Compound	Space group	Theory	Remark	Result
Ba3BrCl5	Amm2	optB88-vdW	-	enthalpy of formation -2.85 eV/atom
VRh2Ga	P4/mmm	r2SCAN meta-GGA	-	enthalpy of formation -0.59 eV/atom
indium(III) arsenate	C2221	DFT (PBEsol)	doubtful: it relaxed to a cell whose proportions differ from the given one's by over 8%	m_e* 0.39 m₀
Ag4Al3	Immm	HSE06 hybrid DFT	-	V/N 16.6 Å³ per atom